DFT results

According to DFT (PBE), Be2Hf [P6/mmm] has an E_form of -0.17 eV per atom.
At the DFT (PBE) level, La2O2CN2 [P-3m1] shows an E_form of -2.12 eV per atom.